Sc3CoPt2 [P4/mmm], +1.5% biaxial strain in the (001) plane; SCAN (remark: doubtful); magnetization M 0.14 μB per atom
RuFeCoGa [F-43m]; HSE06; magnetization M 1.22 μB per atom
tetragonal rubidium copper manganese telluride RbCuMnTe₂ [#119], +1.2% uniaxial deformation along [001]; r2SCAN; magnetization M 1.00 μB per atom
monoclinic intermetallic Co₂Cu₃Ni₃ [#6]; PBEsol; magnetization M 0.58 μB per atom
triclinic intermetallic FeCo₃Pd [#1], Cm-ordered; HSE06; magnetization M 1.88 μB per atom
rhombohedral intermetallic Fe₃Pb₂ [#166], keeping the Fe₃Sn₂ lattice; PBEsol; magnetization M 1.24 μB per atom
SrBiFeSnO6 [R3]; B1WC (remark: not the ground state); magnetization M 0.50 μB per atom
tetragonal intermetallic Cr₅Ir [#123], under biaxial strain of -3% in the (001) plane; PBEsol; magnetization M 0.00 μB per atom
hexagonal manganese palladium phosphide MnPdP [#189], magnetic moments in a 120° arrangement; PBEsol; magnetization M 0.00 μB per atom
rhombohedral copper(I) hexafluoroantimonate [#148]; r2SCAN; magnetization M 0.01 μB per atom
cubic zirconium ruthenium cobalt germanide ZrRuCoGe [#216]; SCAN; magnetization M 0.25 μB per atom
monoclinic NiC₂N₂SeS [#8], spin spiral, turn angle 120°; HSE06; magnetization M 0.00 μB per atom